Q: What does SG4 give for the (110) face of monoclinic Ag$_2$W$_5$ in C2/m, monoclinic (8.7 Å thick film) (remark: doubtful: it includes the strain energy of another functional's geometry)?
A: The surface energy is 3.0 J/m².

Task: estimate the PET-OMat-S (machine-learned potential) result for the (100) face of tetragonal Al$_2$InZn$_2$ in I4/mmm, tetragonal (9.9 Å thick film).
Answer: surface energy 0.7 J/m²

Task: estimate the r²SCAN result for the (010) face of monoclinic Sc$_6$SbSe$_5$ in C2/m, monoclinic (17.4 Å thick film).
Answer: surface energy 0.9 J/m²

Task: estimate the BEEF-vdW result for the (10$\bar{1}$0) face of hexagonal Bi$_3$TiBa in P6$_3$/mmc, hexagonal (6.5 Å thick film) (remark: doubtful: it includes the strain energy of another functional's geometry).
Answer: surface energy 0.3 J/m²